Simulation summary

With PBEsol, we obtain for the band of the wag of CH2 bonded to C and Zn (mixed with the rock of CH3 bonded to C; one mode per cell) at the reacting site after the step Hf-O-H* + ZnEt2 → Hf-O-ZnEt* + C2H6 (earlier: HfCl4 binds at O-H and loses Cl as HCl, then H2O replaces the grafted group's Cl with OH, releasing HCl (three times)) on α-cristobalite SiO2(101) with 4.9 single silanols per nm² (1.6 nm² cell) (remark: such values missed their lab check in r2SCAN+rVV10; another conformer than in r2SCAN+rVV10; the product may have lower forms) a ν̃_harm of 1158 1/cm.